Relaxed structures from a DFT study of a Se vacancy near the interface of amorphous Al2O3 on monolayer WSe2

They can include metastable forms and reference structures, such as a clean host or a free molecule. Learned potentials proposed many of the starting structures, and made any amorphous part.

A periodic cell (Al64H8O100Se31W16, charge -2), relaxed in HSE06+D3(BJ):
219
Lattice="13.1978 0 0 0 11.4296 0 0 0 19.3007" pbc="T T T"
Se 12.511 0.345 1.488
Se 2.608 0.369 1.577
Se 5.885 0.389 1.638
Se 9.171 0.398 1.603
Se 4.202 3.24 1.621
Se 7.496 3.271 1.623
Se 2.553 6.071 1.619
Se 5.866 6.1 1.632
Se 12.445 6.088 1.633
Se 0.95 8.915 1.574
Se 4.232 8.95 1.625
Se 7.539 8.977 1.639
Se 10.831 9.034 1.634
Se 0.844 3.189 1.688
Se 10.815 3.277 1.664
Se 9.176 6.127 1.674
W 0.913 10.853 3.145
W 12.495 8.015 3.244
W 10.894 11.071 3.239
W 12.288 2.108 3.261
W 2.57 2.239 3.261
W 5.859 2.305 3.282
W 9.145 2.315 3.262
W 0.894 5.142 3.277
W 4.201 5.141 3.28
W 7.512 5.16 3.297
W 10.826 5.153 3.32
W 2.578 7.981 3.264
W 5.877 8.009 3.277
W 9.193 8.05 3.282
W 4.222 10.856 3.272
W 7.544 10.886 3.292
Se 2.483 0.353 4.894
Se 5.866 0.4 4.931
Se 9.245 0.451 4.94
Se 0.814 3.123 4.857
Se 4.186 3.232 4.927
Se 7.509 3.25 4.936
Se 2.544 6.079 4.936
Se 5.85 6.104 4.93
Se 9.177 6.147 4.928
Se 12.479 6.126 4.938
Se 0.901 9.014 4.873
Se 4.217 8.955 4.921
Se 7.542 8.966 4.915
Se 10.895 9.107 4.869
Se 10.793 3.173 4.969
H 1.315 11.007 6.963
H 0.781 8.068 7.053
H 8.997 6.162 7.315
H 6.796 9.04 7.276
O 12.003 0.826 7.687
O 6.25 9.687 7.746
O 8.902 10.143 7.661
O 1.007 10.617 7.791
O 0.704 7.682 7.947
O 1.016 2.621 7.999
O 8.918 5.48 7.986
O 3.64 7.633 8.086
O 6.31 6.187 8.196
O 8.683 1.222 8.271
Al 10.383 1.271 8.329
O 6.508 3.508 8.31
O 11.591 9.105 8.283
O 3.816 2.065 8.429
O 11.532 5.937 8.429
Al 4.723 9.068 8.444
Al 7.567 11.02 8.356
O 6.265 0.803 8.491
Al 12.643 2.332 8.496
O 11.006 3.029 8.499
Al 12.476 10.695 8.499
O 3.809 4.877 8.565
O 3.736 10.504 8.64
Al 4.831 3.475 8.719
Al 12.236 7.457 8.68
Al 7.393 5.023 8.838
Al 10.31 4.753 8.907
Al 4.804 6.454 8.89
Al 9.989 9.678 8.867
Al 4.627 0.58 9.011
Al 2.13 7.478 8.975
Al 2.182 2.197 9.137
Al 7.558 2.295 9.053
Al 1.927 10.458 9.35
O 8.739 3.736 9.549
O 10.844 11.281 9.549
O 5.339 8.15 9.782
O 1.735 6.027 9.863
O 9.432 8.448 9.945
O 2.173 0.646 10.037
O 0.18 10.23 9.968
O 7.845 10.618 10.128
Al 3.04 4.815 10.22
O 2.334 8.825 10.159
O 12.709 1.896 10.261
O 2.001 3.351 10.504
O 4.794 3.499 10.539
O 12.659 7.535 10.456
O 7.247 1.889 10.726
O 7.072 5.124 10.679
O 10.092 5.577 10.677
O 4.385 6.043 10.659
O 4.592 0.76 10.753
Al 0.423 6.118 11.115
Al 8.083 9.093 11.099
Al 11.489 0.846 11.157
Al 8.676 4.49 11.246
O 12.722 4.565 11.263
Al 10.246 7.403 11.281
Al 12.658 9.382 11.364
Al 8.052 0.408 11.456
Al 0.422 2.935 11.538
Al 5.235 7.776 11.459
Al 5.639 1.939 11.578
Al 5.499 4.853 11.588
Al 3.011 0.752 11.666
O 9.76 1.014 11.663
O 8.595 7.564 11.937
Al 2.483 8.822 11.947
O 10.997 8.991 11.877
O 6.415 9.013 11.975
O 9.912 3.561 12.165
Al 11.18 4.821 12.174
O 12.233 11.004 12.187
O 3.08 10.496 12.382
O 1.375 1.165 12.547
O 1.464 6.299 12.464
O 0.805 8.974 12.505
O 8.552 10.196 12.508
O 6.55 0.511 12.578
O 5.914 6.479 12.615
O 3.857 7.926 12.582
O 12.042 1.973 12.661
O 6.089 3.406 12.666
O 11.157 6.571 12.656
O 3.805 2.012 12.806
O 3.997 4.889 13.015
O 1.278 3.592 13.084
O 8.212 5.217 13.113
Al 7.585 6.863 13.103
Al 10.26 10.075 13.148
Al 10.086 2.023 13.216
Al 13.027 0.64 13.463
Al 6.861 9.777 13.553
Al 2.098 5.238 13.703
O 8.219 2.305 13.752
O 11.697 4.391 13.822
Al 4.472 6.595 13.763
Al 2.239 2.097 13.898
Al 4.699 3.34 13.914
Al 7.466 3.886 13.937
O 10.317 0.174 14.06
Al 3.43 10.507 14.111
Al 7.014 1.105 14.156
Al 0.662 9.095 14.247
Al 11.271 7.192 14.281
O 7.381 8.141 14.31
Al 13.161 3.677 14.388
O 10.411 8.785 14.435
O 5.06 10.081 14.578
O 13.185 10.675 14.676
O 2.825 0.584 14.85
O 3.041 6.336 14.79
O 2.362 9.229 14.801
O 7.418 10.958 14.781
O 5.639 1.918 14.921
O 0.451 1.992 14.851
O 3.168 3.325 14.947
O 6.032 4.42 14.856
O 12.877 7.785 14.911
O 10.462 2.43 14.971
O 0.895 5.038 15.038
Al 10.689 4.171 15.31
O 10.555 6.051 15.439
O 5.321 7.079 15.403
Al 10.14 0.774 15.738
O 8.841 4.278 15.833
Al 7.044 7.755 16.044
O 12.291 3.731 16.214
Al 10.049 9.063 16.173
O 8.416 1.314 16.335
Al 3.884 6.556 16.3
Al 5.263 10.266 16.352
O 11.759 0.661 16.521
O 8.887 7.822 16.535
Al 12.9 10.712 16.512
Al 7.724 11.019 16.527
Al 2.715 0.64 16.623
Al 6.099 4.815 16.551
Al 9.121 6.047 16.631
Al 2.525 9.087 16.618
O 9.42 10.608 16.563
Al 5.572 1.874 16.689
Al 13.007 1.991 16.66
Al 3.118 3.598 16.704
Al 0.375 4.931 16.715
Al 12.889 7.944 16.744
O 7.243 6.099 16.827
O 6.664 9.329 16.783
O 11.658 9.203 16.881
O 0.845 9.305 16.949
O 3.569 10.505 16.913
O 1.016 0.616 17.048
Al 8.43 2.929 16.964
O 4.327 4.927 16.963
O 6.085 0.26 17.056
O 3.827 1.988 17.139
O 6.628 3.221 17.233
O 1.515 3.721 17.304
O 3.237 7.732 17.306
O 13.107 6.412 17.425
O 9.694 2.937 18.135
O 9.947 5.524 18.071
H 10.754 5.961 18.346
O 12.394 2.336 18.382
H 9.883 3.875 18.357
H 11.423 2.507 18.457
H 12.897 2.714 19.125

A periodic cell (Al64H8O100Se31W16, charge +1, net moment 1 μB), relaxed in HSE06+D3(BJ):
219
Lattice="13.1978 0 0 0 11.4296 0 0 0 19.3007" pbc="T T T"
Se 10.254 0.752 1.448
Se 0.343 0.697 1.646
Se 3.667 0.733 1.614
Se 6.973 0.721 1.593
Se 1.999 3.591 1.629
Se 5.311 3.586 1.625
Se 8.634 3.594 1.608
Se 0.329 6.432 1.624
Se 3.656 6.434 1.609
Se 6.97 6.444 1.622
Se 10.241 6.468 1.645
Se 1.992 9.302 1.645
Se 5.307 9.304 1.609
Se 8.6 9.34 1.58
Se 11.905 9.35 1.619
Se 11.863 3.62 1.658
W 10.247 2.52 3.213
W 8.711 11.272 3.185
W 11.757 11.299 3.234
W 0.334 2.627 3.269
W 3.652 2.63 3.281
W 6.992 2.627 3.255
W 2 5.502 3.277
W 5.311 5.495 3.273
W 8.616 5.488 3.289
W 11.875 5.516 3.307
W 0.329 8.312 3.28
W 3.664 8.334 3.265
W 6.965 8.373 3.257
W 10.251 8.399 3.255
W 2.045 11.23 3.289
W 5.317 11.203 3.27
Se 0.277 0.727 4.881
Se 7.059 0.728 4.884
Se 8.655 3.51 4.913
Se 11.844 3.515 4.913
Se 1.99 3.587 4.929
Se 5.332 3.578 4.917
Se 3.661 6.434 4.929
Se 6.965 6.46 4.924
Se 10.235 6.497 4.935
Se 2.007 9.283 4.898
Se 5.314 9.299 4.917
Se 8.637 9.398 4.876
Se 11.854 9.4 4.894
Se 3.687 0.743 4.95
Se 0.338 6.426 4.955
H 1.515 8.229 7.172
H 1.75 11.364 7.262
H 9.61 6.286 7.479
O 12.366 0.643 7.705
H 7.495 8.509 7.776
O 7.027 9.358 7.794
O 9.782 10.306 7.775
O 1.542 10.603 7.817
O 1.473 2.163 7.897
O 9.528 5.458 7.948
O 1.418 7.699 7.972
O 4.3 7.527 8.093
Al 10.683 0.42 8.151
O 9.169 1.176 8.211
O 6.948 6.154 8.152
O 6.679 0.45 8.293
O 7.145 3.415 8.317
O 12.082 6.098 8.322
O 12.228 9.029 8.326
O 4.361 1.956 8.387
O 11.787 3.333 8.356
Al 8.095 10.897 8.379
Al 13.043 2.212 8.463
O 4.471 4.752 8.511
Al 5.378 8.959 8.493
O 4.284 10.327 8.596
Al 13.069 10.626 8.622
Al 5.452 3.316 8.706
Al 12.959 7.45 8.719
Al 11.009 4.81 8.841
Al 8.014 4.984 8.826
Al 5.439 6.33 8.894
Al 5.123 0.433 8.979
Al 2.812 7.365 9.026
Al 10.653 9.456 9.045
Al 2.69 2.031 9.068
Al 8.338 2.373 9.113
Al 2.518 10.311 9.378
O 9.395 3.73 9.545
O 11.427 11.041 9.673
O 2.36 5.879 9.814
O 5.979 8.035 9.826
O 9.854 8.224 9.888
O 2.785 0.507 10.015
O 0.8 10.114 10.037
O 8.45 10.497 10.106
O 0.026 1.75 10.222
Al 3.658 4.646 10.158
O 2.965 8.699 10.204
O 2.53 3.223 10.391
O 5.355 3.388 10.518
O 0.19 7.447 10.467
O 7.805 1.744 10.632
O 4.968 5.92 10.635
O 5.174 0.635 10.72
O 7.666 5.033 10.66
O 10.723 5.53 10.655
Al 1.083 5.995 11.106
Al 8.627 8.982 11.131
Al 12.034 0.75 11.172
Al 9.308 4.465 11.242
O 0.138 4.474 11.256
Al 10.781 7.274 11.292
Al 8.634 0.299 11.446
Al 0.06 9.226 11.387
Al 6.215 1.82 11.532
Al 0.979 2.813 11.494
Al 5.833 7.693 11.504
Al 6.079 4.758 11.571
Al 3.6 0.618 11.657
O 10.315 0.954 11.654
O 11.54 8.875 11.714
O 9.168 7.474 11.983
Al 3.072 8.679 11.995
O 6.993 8.946 12.014
O 10.514 3.497 12.162
Al 11.805 4.737 12.172
O 12.712 10.851 12.249
O 2.123 6.214 12.448
O 3.68 10.37 12.39
O 7.139 0.445 12.545
O 1.951 1.026 12.528
O 1.392 8.876 12.542
O 9.161 10.114 12.486
O 12.641 1.866 12.634
O 6.674 3.293 12.623
O 6.515 6.377 12.618
O 4.465 7.813 12.626
O 11.758 6.489 12.653
O 4.39 1.899 12.78
O 1.883 3.474 13.042
O 4.605 4.78 13.012
O 8.811 5.122 13.105
Al 8.173 6.762 13.148
Al 10.919 10.028 13.071
Al 10.664 1.947 13.223
Al 0.407 0.53 13.466
Al 7.456 9.677 13.597
Al 2.731 5.128 13.687
O 8.81 2.222 13.776
Al 8.011 3.776 13.844
O 12.31 4.301 13.82
Al 5.089 6.479 13.789
Al 2.827 1.983 13.867
Al 5.279 3.225 13.896
O 10.896 0.11 14.043
Al 7.585 1.022 14.124
Al 4.04 10.405 14.114
Al 11.903 7.1 14.277
O 7.978 8.055 14.336
Al 1.274 9.005 14.278
Al 0.58 3.578 14.352
O 11.075 8.72 14.369
O 5.671 9.992 14.596
O 0.59 10.581 14.694
O 3.421 0.485 14.839
O 1.03 1.889 14.833
O 6.646 4.328 14.832
O 3.661 6.212 14.815
O 2.973 9.131 14.823
O 8.016 10.902 14.78
O 6.225 1.833 14.909
O 3.751 3.222 14.931
O 0.309 7.679 14.928
O 11.078 2.347 14.976
O 1.505 4.936 15.006
Al 11.314 4.091 15.313
O 5.947 6.964 15.431
O 11.211 5.978 15.464
Al 10.736 0.678 15.725
O 9.541 4.215 15.939
Al 7.668 7.668 16.074
Al 10.668 8.976 16.108
O 12.919 3.639 16.231
Al 4.5 6.46 16.322
O 9.073 1.232 16.422
Al 5.872 10.19 16.368
O 12.343 0.548 16.536
Al 6.732 4.738 16.525
O 9.514 7.737 16.511
O 10.026 10.504 16.527
Al 0.299 10.606 16.514
Al 8.339 10.948 16.526
Al 3.315 0.56 16.605
Al 0.368 1.876 16.616
Al 3.136 8.997 16.633
Al 6.185 1.804 16.679
Al 3.733 3.525 16.687
Al 1.005 4.86 16.682
Al 9.77 5.967 16.66
Al 0.29 7.844 16.744
O 7.276 9.251 16.804
O 7.879 6.011 16.863
O 12.259 9.107 16.875
O 4.172 10.426 16.934
Al 9.077 2.86 17.009
O 4.962 4.829 16.969
O 1.45 9.206 16.984
O 6.698 0.19 17.065
O 1.611 0.546 17.054
O 4.432 1.908 17.138
O 7.258 3.141 17.232
O 3.851 7.641 17.332
O 2.165 3.725 17.354
O 0.482 6.308 17.447
O 10.63 5.544 18.143
H 11.549 5.829 18.138
O 10.314 2.925 18.247
O 12.927 2.228 18.387
H 11.944 2.445 18.358
H 10.507 3.884 18.38
H 0.176 2.931 18.869

A periodic cell (Al64H8O100Se31W16, charge -3, net moment 1 μB), relaxed in HSE06+D3(BJ):
219
Lattice="13.1978 0 0 0 11.4296 0 0 0 19.3007" pbc="T T T"
Se 10.782 0.172 1.605
Se 0.929 0.2 1.654
Se 4.203 0.204 1.726
Se 2.511 3.075 1.702
Se 5.799 3.074 1.719
Se 9.074 3.091 1.729
Se 0.826 5.88 1.74
Se 4.159 5.913 1.724
Se 2.506 8.756 1.726
Se 5.828 8.784 1.743
Se 9.107 8.766 1.709
Se 12.41 8.755 1.698
Se 7.501 0.229 1.761
Se 7.475 5.915 1.752
Se 10.767 5.915 1.817
Se 12.297 3.002 1.877
W 9.233 10.685 3.344
W 12.448 10.737 3.251
W 10.497 1.936 3.372
W 0.914 2.059 3.357
W 4.153 2.125 3.372
W 7.449 2.2 3.402
W 9.106 4.946 3.422
W 2.501 4.965 3.381
W 5.799 4.962 3.388
W 12.406 4.953 3.435
W 0.844 7.798 3.369
W 4.162 7.811 3.37
W 7.469 7.826 3.39
W 10.745 7.855 3.388
W 2.53 10.684 3.353
W 5.836 10.689 3.393
Se 0.82 0.194 4.973
Se 4.173 0.216 5.027
Se 7.584 0.231 5.002
Se 12.305 2.888 4.96
Se 2.502 3.06 5.026
Se 4.151 5.916 5.029
Se 7.454 5.917 5.04
Se 10.765 5.941 5.047
Se 2.502 8.772 4.995
Se 5.794 8.773 5.02
Se 9.135 8.831 5.049
Se 12.386 8.89 4.979
Se 9.082 3.026 5.132
Se 5.771 3.074 5.054
Se 0.857 5.902 5.062
H 1.424 8.029 7.021
H 1.686 11.046 6.963
H 7.399 9.025 7.263
H 9.465 6.38 7.362
O 12.332 0.777 7.682
O 9.703 10.499 7.745
O 6.929 9.695 7.776
O 1.486 10.65 7.828
O 1.358 2.465 7.936
O 1.285 7.775 7.949
O 9.396 5.646 7.972
Al 10.627 0.607 8.057
O 6.801 6.286 8.147
O 4.171 7.695 8.08
O 9.113 1.347 8.232
O 6.995 3.594 8.302
Al 8.033 11.152 8.312
O 6.67 0.824 8.434
O 4.24 2.114 8.39
Al 12.928 2.377 8.415
O 11.599 3.417 8.402
O 11.983 6.188 8.402
Al 5.309 9.11 8.402
O 12.118 9.168 8.356
O 4.312 4.921 8.508
Al 5.306 3.495 8.644
O 4.254 10.504 8.615
Al 13.004 10.748 8.566
Al 12.837 7.578 8.682
Al 10.85 4.924 8.816
Al 7.882 5.13 8.797
Al 5.297 6.488 8.851
Al 5.056 0.627 8.979
Al 2.682 7.514 8.996
Al 10.542 9.647 9.015
Al 2.572 2.198 9.059
Al 8.124 2.474 9.06
Al 2.449 10.471 9.344
O 9.217 3.865 9.509
O 11.332 11.217 9.641
O 2.264 6.042 9.844
O 5.883 8.21 9.768
O 9.743 8.415 9.867
O 2.678 0.668 10
O 0.706 10.304 10.03
O 8.334 10.687 10.069
O 13.113 1.922 10.212
Al 3.554 4.797 10.167
O 2.848 8.859 10.172
O 2.427 3.375 10.414
O 0.09 7.619 10.444
O 5.224 3.571 10.491
O 4.865 6.106 10.613
O 5.063 0.816 10.726
O 7.717 1.953 10.676
O 7.538 5.199 10.653
O 10.563 5.67 10.652
Al 11.92 0.894 11.116
Al 0.952 6.158 11.086
Al 8.481 9.153 11.063
Al 9.158 4.574 11.198
O 13.194 4.642 11.233
Al 10.63 7.432 11.252
Al 13.139 9.387 11.343
Al 8.521 0.468 11.415
Al 5.694 7.835 11.434
Al 6.114 1.992 11.53
Al 0.845 2.989 11.454
Al 5.966 4.919 11.546
Al 3.478 0.793 11.638
O 10.206 1.093 11.633
O 11.424 9.022 11.7
O 9.014 7.64 11.93
Al 2.946 8.869 11.954
O 6.846 9.105 11.96
O 10.378 3.641 12.134
Al 11.651 4.901 12.136
O 12.583 11.006 12.223
O 9.028 10.261 12.446
O 3.564 10.539 12.366
O 7.024 0.583 12.539
O 1.832 1.16 12.523
O 1.947 6.359 12.461
O 1.271 9.038 12.515
O 12.511 2.017 12.625
O 6.544 3.463 12.617
O 6.37 6.538 12.591
O 11.601 6.648 12.628
O 4.322 7.972 12.569
O 4.253 2.065 12.771
O 1.732 3.619 13.018
O 4.455 4.939 12.973
Al 10.788 10.178 13.037
O 8.674 5.288 13.097
Al 8.029 6.92 13.098
Al 10.54 2.091 13.181
Al 0.281 0.68 13.442
Al 7.326 9.848 13.53
O 8.677 2.378 13.719
Al 2.571 5.263 13.672
Al 4.925 6.646 13.736
O 12.165 4.463 13.786
Al 2.684 2.134 13.855
Al 5.151 3.387 13.868
Al 7.917 3.95 13.891
O 10.752 0.252 14.016
Al 7.482 1.172 14.121
Al 3.9 10.562 14.094
Al 0.421 3.71 14.332
Al 11.745 7.249 14.256
O 7.83 8.217 14.279
O 10.919 8.87 14.345
Al 1.136 9.143 14.253
O 5.532 10.152 14.562
O 0.462 10.723 14.656
O 7.887 11.029 14.747
O 3.297 0.639 14.825
O 0.919 2.038 14.814
O 6.484 4.479 14.814
O 3.501 6.367 14.769
O 2.84 9.28 14.791
O 6.105 1.981 14.886
O 10.925 2.501 14.926
O 3.62 3.379 14.897
O 0.152 7.826 14.893
O 1.364 5.053 14.995
Al 11.161 4.235 15.278
O 11.033 6.115 15.43
O 5.768 7.152 15.361
Al 10.613 0.841 15.694
O 9.318 4.348 15.804
Al 7.497 7.83 16.006
Al 10.523 9.131 16.091
O 12.747 3.781 16.186
O 8.89 1.383 16.308
Al 4.345 6.613 16.271
Al 5.732 10.334 16.335
O 12.238 0.719 16.453
Al 6.56 4.871 16.511
O 9.353 7.891 16.459
O 9.894 10.67 16.508
Al 0.169 10.767 16.483
Al 8.2 11.089 16.496
Al 3.188 0.697 16.596
Al 0.305 2.055 16.648
Al 9.562 6.114 16.59
Al 2.994 9.145 16.613
Al 6.051 1.943 16.658
Al 3.571 3.643 16.655
Al 0.839 4.965 16.673
Al 0.156 7.985 16.731
O 7.682 6.177 16.758
O 12.12 9.251 16.831
O 7.135 9.398 16.756
Al 8.925 3 16.941
O 4.782 4.973 16.923
O 1.308 9.357 16.927
O 4.04 10.566 16.897
O 6.559 0.329 17.025
O 1.493 0.66 17.017
O 4.302 2.049 17.1
O 7.114 3.289 17.198
O 1.951 3.702 17.237
O 3.725 7.794 17.286
O 0.475 6.465 17.384
O 10.248 2.97 18.057
O 10.253 5.553 18.064
O 12.796 2.285 18.343
H 11.807 2.446 18.319
H 10.394 3.909 18.317
H 10.383 6.064 18.865
H 13.122 2.678 19.171

A periodic cell (Al64H8O100Se32W16), relaxed in r2SCAN+rVV10:
220
Lattice="13.1978 0 0 0 11.4296 0 0 0 19.3007" pbc="T T T"
Se 3.901 6.658 1.53
Se 7.214 6.667 1.546
Se 2.243 9.541 1.539
Se 5.552 9.544 1.521
Se 0.615 0.956 1.603
Se 3.897 0.971 1.552
Se 7.211 0.981 1.555
Se 10.508 0.979 1.595
Se 2.242 3.817 1.567
Se 5.554 3.815 1.563
Se 8.849 3.838 1.601
Se 12.136 3.858 1.635
Se 0.587 6.68 1.58
Se 10.501 6.704 1.607
Se 8.862 9.546 1.551
Se 12.145 9.554 1.571
W 2.269 0.006 3.231
W 5.552 0.016 3.207
W 8.843 0.015 3.232
W 3.897 2.871 3.232
W 7.199 2.873 3.244
W 2.261 5.722 3.222
W 5.553 5.729 3.216
W 0.603 8.596 3.225
W 3.904 8.571 3.182
W 7.194 8.583 3.194
W 10.5 8.604 3.248
W 12.157 0.015 3.256
W 0.611 2.877 3.261
W 10.49 2.88 3.27
W 8.847 5.741 3.256
W 12.143 5.75 3.277
Se 0.624 0.962 4.904
Se 3.916 0.962 4.895
Se 7.188 0.959 4.897
Se 10.487 0.958 4.915
Se 2.263 3.831 4.916
Se 5.544 3.831 4.9
Se 8.832 3.831 4.929
Se 12.152 3.831 4.939
Se 0.624 6.69 4.893
Se 3.909 6.682 4.872
Se 7.183 6.701 4.891
Se 10.489 6.709 4.931
Se 2.282 9.514 4.869
Se 5.535 9.53 4.851
Se 8.816 9.53 4.875
Se 12.16 9.544 4.913
H 1.328 7.576 7.034
H 1.635 11.172 7.125
H 9.464 6.255 7.44
O 12.262 0.591 7.676
H 7.364 8.495 7.738
O 6.884 9.341 7.787
O 9.624 10.28 7.763
O 1.4 10.542 7.818
O 1.317 2.232 7.91
O 9.37 5.439 7.938
O 1.245 7.625 7.999
Al 10.544 0.414 8.054
O 6.778 6.123 8.132
O 4.135 7.498 8.116
O 9.01 1.139 8.224
O 6.526 0.445 8.304
O 11.561 3.228 8.342
O 6.978 3.389 8.316
O 11.952 5.999 8.339
O 12.048 8.968 8.344
O 4.194 1.927 8.399
Al 12.885 2.173 8.449
Al 7.944 10.88 8.363
O 4.3 4.727 8.531
Al 5.236 8.927 8.491
O 4.137 10.294 8.608
Al 12.919 10.562 8.585
Al 5.283 3.289 8.7
Al 12.781 7.389 8.727
Al 10.83 4.739 8.83
Al 7.853 4.96 8.809
Al 5.275 6.297 8.891
Al 4.966 0.406 8.984
Al 2.646 7.32 9.047
Al 2.521 2.006 9.077
Al 8.164 2.335 9.109
Al 10.48 9.444 9.051
Al 2.361 10.272 9.367
O 9.221 3.702 9.534
O 11.266 11.028 9.644
O 5.851 8.008 9.828
O 2.217 5.838 9.869
O 9.666 8.2 9.879
O 2.609 0.471 10.019
O 0.635 10.073 10.026
O 8.26 10.471 10.104
O 13.062 1.723 10.222
Al 3.511 4.6 10.197
O 2.796 8.662 10.217
O 2.379 3.175 10.432
O 5.187 3.371 10.53
O 0.022 7.413 10.476
O 7.634 1.732 10.647
O 5.004 0.611 10.729
O 7.5 5.013 10.661
O 10.545 5.494 10.654
O 4.824 5.909 10.651
Al 11.855 0.707 11.141
Al 0.91 5.962 11.124
Al 8.418 8.946 11.118
Al 9.132 4.423 11.24
O 13.16 4.438 11.261
Al 10.589 7.241 11.284
Al 8.453 0.268 11.447
Al 13.083 9.194 11.381
Al 0.807 2.776 11.502
Al 5.648 7.641 11.504
Al 6.042 1.797 11.553
Al 5.927 4.733 11.59
Al 3.423 0.587 11.665
O 10.138 0.908 11.655
O 11.356 8.842 11.707
O 8.974 7.44 11.979
Al 2.893 8.649 12.008
O 6.792 8.911 12.032
O 10.34 3.455 12.156
Al 11.626 4.706 12.172
O 12.536 10.817 12.242
O 3.509 10.338 12.408
O 1.772 0.986 12.548
O 1.914 6.2 12.496
O 8.969 10.072 12.488
O 6.957 0.417 12.562
O 12.456 1.83 12.643
O 6.343 6.337 12.649
O 4.281 7.772 12.642
O 1.21 8.852 12.554
O 6.504 3.275 12.651
O 11.569 6.459 12.657
O 4.213 1.869 12.801
O 4.412 4.752 13.028
O 1.697 3.443 13.065
O 8.649 5.088 13.13
Al 10.728 9.984 13.072
Al 10.493 1.904 13.22
Al 8.005 6.727 13.17
Al 0.217 0.487 13.476
Al 7.27 9.637 13.613
Al 2.538 5.097 13.716
O 8.635 2.184 13.781
O 12.123 4.274 13.829
Al 4.905 6.452 13.814
Al 2.642 1.945 13.895
Al 5.101 3.198 13.919
Al 7.856 3.753 13.904
O 10.713 0.063 14.052
Al 7.413 0.984 14.149
Al 3.855 10.365 14.14
Al 11.716 7.053 14.29
Al 1.086 8.957 14.294
Al 0.389 3.541 14.373
O 7.8 8.017 14.361
O 10.88 8.674 14.377
O 5.485 9.944 14.633
O 0.399 10.536 14.712
O 3.471 6.182 14.841
O 7.836 10.855 14.799
O 3.238 0.446 14.872
O 6.046 1.796 14.935
O 0.848 1.853 14.858
O 6.457 4.301 14.867
O 2.785 9.09 14.852
O 10.892 2.308 14.979
O 3.568 3.189 14.956
O 1.315 4.897 15.041
O 0.121 7.63 14.951
Al 11.118 4.049 15.323
O 11.008 5.935 15.48
O 5.752 6.945 15.465
Al 10.55 0.64 15.736
O 9.312 4.166 15.918
Al 7.472 7.627 16.102
Al 10.474 8.934 16.122
O 12.706 3.604 16.247
O 8.868 1.193 16.413
Al 4.303 6.424 16.354
Al 5.675 10.137 16.413
O 12.155 0.515 16.546
O 9.322 7.695 16.535
O 9.839 10.467 16.544
Al 0.105 10.566 16.542
Al 3.124 0.514 16.645
Al 6.53 4.692 16.571
Al 8.148 10.901 16.552
Al 0.193 1.849 16.659
Al 5.991 1.757 16.71
Al 3.529 3.475 16.716
Al 0.795 4.808 16.715
Al 9.565 5.923 16.675
Al 2.938 8.955 16.671
Al 0.096 7.798 16.776
O 7.093 9.208 16.836
O 7.679 5.968 16.893
O 12.062 9.062 16.889
Al 8.876 2.813 17.019
O 4.754 4.787 17.001
O 1.252 9.163 17.015
O 3.977 10.38 16.974
O 6.505 0.143 17.092
O 1.419 0.494 17.082
O 4.24 1.866 17.165
O 7.064 3.097 17.266
O 1.933 3.618 17.353
O 3.649 7.596 17.373
O 0.282 6.259 17.478
O 10.152 2.855 18.215
O 10.404 5.46 18.154
H 11.311 5.785 18.215
H 11.697 2.362 18.343
O 12.698 2.168 18.398
H 10.339 3.817 18.386
H 13.09 2.888 18.912
